Ru(0001) slab with an ordered (2×2) overlayer of O adatoms in threefold hcp positions (¼ monolayer), surface Ru atom (bonded to H and 9 Ru, and to Si of the adsorbate; 1.2 Å below the adsorbate-free surface's top heavy atom) beside intact adsorbed SiH2(NEt2)2, coverage 0.57 per nm²; r2SCAN ΔSCF on r2SCAN+rVV10 geometries (remark: its lab check passed, but had no case like this; partly dissociated, with a bond stretched by over 18%; at best metastable, as a reacted form is lower; a bond of the surface opens); core-level Ru 3d5/2 binding energy (from the Fermi level, calibrated to one measured line): 279.80 eV; core-level Ru 3d5/2 binding-energy shift (relative to the substrate's own line): -0.20 eV; initial-state part of the Ru 3d5/2 shift (relative to the substrate's own line): -0.34 eV; final-state (screening) part of the Ru 3d5/2 shift (relative to the substrate's own line): 0.14 eV
2×1-reconstructed Ge(100) slab with both atoms of every dimer singly Cl-terminated, Ru atom (in O4Ru; bonded to 4 O) of reacted RuO4 (inserted into a surface bond), coverage 0.78 per nm²; PBEsol ΔSCF on r2SCAN+rVV10 geometries (remark: its lab check passed, but had no case like this; its calibration, in a metal, may not carry over; other products may be lower; less sure, as electrons probably drifted into a level that the hole pulls down; less sure for a transition metal in a compound); core-level Ru 3d5/2 binding energy (from the vacuum level of the adsorbate-free surface, calibrated to one measured line): 287.84 eV